With r2SCAN meta-GGA, we obtain for FeMgNi2Sb2 in I-42d a magnetic moment per atom of 0.67 μB/atom. With r2SCAN meta-GGA, we obtain for K2Ni3Te4 in Fmmm a V/N of 28.1 Å³ per atom. Calculations on Cs3YF6 in Pm-3n with r2SCAN meta-GGA yield a magnetic moment per atom of 0.00 μB/atom. Calculations on magnesium indium selenide in C2/m (gap: G0W0, wavelength: 589, thickness: 500) with r2SCAN+rVV10 with independent particles and G0W0's gap yield a spread of the absorption onset energy E_onset between polarisations of 0.11 eV, an optical absorption coefficient α at 589 nm of 0.00 per μm, a maximum theoretical power conversion efficiency (PCE) of a solar absorber layer 500 nm thick of 9.8 % and a high-frequency dielectric constant ε_∞ in the independent-particle approximation of 6.00.